Simulation summary

Task: estimate the MACE-MPA-0 (machine-learned potential) result for tetragonal PbAg₄Au₄ (No. 139).
Answer: G_VRH 14.98 GPa, modulus of elasticity (Hill average) 42.31 GPa, single-crystal elastic constant C11 93.34 GPa, single-crystal elastic constant C12 67.94 GPa, single-crystal elastic constant C13 76.55 GPa and single-crystal elastic constant C33 99.10 GPa

Task: estimate the PET-OMat-S (machine-learned potential) result for tetragonal Fe₄PdPt₃ (No. 99).
Answer: G_VRH 51.55 GPa, modulus of elasticity (Hill average) 141.2 GPa, single-crystal elastic constant C11 290.1 GPa, single-crystal elastic constant C12 86.28 GPa, single-crystal elastic constant C13 160.6 GPa and single-crystal elastic constant C33 229.2 GPa

Q: What does DFT-LDA give for monoclinic BaSCl (No. 12)?
A: The G_VRH is 12.28 GPa, the modulus of elasticity (Hill average) is 33.10 GPa, the ν_H is 0.348, the v_L (polycrystal) is 3.528 km/s and the v_t (polycrystal) is 1.704 km/s.

Q: What does PET-MAD-S 1.6 (machine-learned potential) give for cubic Rh₃TaB (No. 221)?
A: The G_VRH is 89.33 GPa, the modulus of elasticity (Hill average) is 235.5 GPa, the single-crystal elastic constant C11 is 432.8 GPa, the single-crystal elastic constant C12 is 107.5 GPa, the single-crystal elastic constant C44 is 58.41 GPa and the ν_H is 0.318.

Task: estimate the PET-OMat-S (machine-learned potential) result for tetragonal GaNi₅Ti₄ (No. 123).
Answer: G_VRH 33.53 GPa, modulus of elasticity (Hill average) 93.74 GPa, single-crystal elastic constant C11 173.7 GPa, single-crystal elastic constant C12 147.0 GPa, single-crystal elastic constant C13 138.3 GPa and single-crystal elastic constant C33 182.4 GPa

Task: estimate the PET-OMat-S (machine-learned potential) result for tetragonal Cu₅Rh₃ (No. 119).
Answer: G_VRH 56.53 GPa, modulus of elasticity (Hill average) 152.6 GPa, single-crystal elastic constant C11 202.8 GPa, single-crystal elastic constant C12 154.2 GPa, single-crystal elastic constant C13 148.7 GPa and single-crystal elastic constant C33 216.0 GPa

Q: What does PET-OMAD-S (machine-learned potential) give for tetragonal Sc₂TeS (No. 123)?
A: The G_VRH is 40.50 GPa, the modulus of elasticity (Hill average) is 105.1 GPa, the single-crystal elastic constant C11 is 140.2 GPa, the single-crystal elastic constant C12 is 95.13 GPa, the single-crystal elastic constant C13 is 23.21 GPa and the single-crystal elastic constant C33 is 213.7 GPa.

Task: estimate the PET-OMAD-S (machine-learned potential) result for triclinic AlInAu₂SSe₃ (No. 1).
Answer: G_VRH 11.81 GPa, modulus of elasticity (Hill average) 30.76 GPa, ν_H 0.303, v_L (polycrystal) 2.454 km/s, v_t (polycrystal) 1.305 km/s and Debye temperature from elastic wave velocities 150.3 K